First-principles data

Compound  Symmetry  Theory  Remark  Result
In2GaSnSe6  C2/c  r2SCAN+rVV10  -  formation energy -0.5 eV per atom
Ta4V2C3S3  C2/c  DFT-r2SCAN  -  states at the Fermi level 0.37 per eV per atom
CaLa2CoO6  P2_1/c  DFT-HSE06  -  calculated least direct gap 3.18 eV
MnIrZn2  I4/mmm  DFT-r2SCAN  -  plasma frequency 6.15 eV; rms Fermi velocity 7.75 ×10⁵ m/s; resistivity times mean free path 10.6 ×10⁻¹⁶ Ω m²; lowest plasma frequency 5.71 eV; highest plasma frequency 6.93 eV; resistivity times mean free path along best axis 8.89 ×10⁻¹⁶ Ω m²
Ca2Pd2Zn15  R-3m  DFT-r2SCAN  -  shear modulus 43.9 GPa; Young's modulus 113 GPa; Poisson ratio 0.28; density 7.05 g/cm³; hydrostatic bulk modulus 86.5 GPa; universal anisotropy index 0.21
LiAgAl  P3m1  DFT-r2SCAN  -  volume 15 Å³ per atom
(H3O)I·2H2O  Cc  r2SCAN+rVV10 shifted to the HSE06 gap  -  onset of direct absorption at 1 per μm 4.88 eV; calculated onset above band gap 0.10 eV; onset of direct absorption at 10 per μm 5.87 eV; direct absorption at 589 nm 0.00 per μm; efficiency of an ideal solar cell 0.5 μm thick by direct absorption 0.0 %
KGdCu2F8  I422  r2SCAN+U  -  electrons per atom (filled shells, Cu 3d) 9.1; band centre from the valence band top (filled shells, Cu 3d) -2.25 eV; electrons per atom (filled shells, F 2p) 5.7; band centre from the valence band top (filled shells, F 2p) -2.08 eV
Li2YMnSe4  P2/m  DFT-r2SCAN  -  electrons per atom (filled shells, Y 4d) 1.9; electrons per atom (filled shells, Mn 3d) 5.3; band centre from the Fermi level (filled shells, Mn 3d) -3.32 eV; electrons per atom (filled shells, Se 4p) 4.9; band centre from the Fermi level (filled shells, Se 4p) -2.39 eV
C30H48O2  P-1  r2SCAN+rVV10  -  energy above hull 81 meV/atom; cohesive energy 4.54 eV/atom; density 1.19 g/cm³
TlMgGaO4  R3m  DFT-r2SCAN  -  volume 12 Å³ per atom
K3SmGa3B12S12I  P6_322  DFT-r2SCAN  4f levels left out  energy above hull 0.0 meV/atom; density 2.75 g/cm³; formation energy with spin-orbit coupling -0.934 eV/atom